## Ti2TaW3 (Cmmm)
PBEsol results
remark: without LO-TO splitting
highest-frequency Γ mode without LO–TO splitting: 260 cm⁻¹

## monoclinic ordered Hf₂Zr₀.₅Ti₀.₅N₂ (P2/m)
r2SCAN+D3(BJ)-ATM results
calculated energy gap: 0.00 eV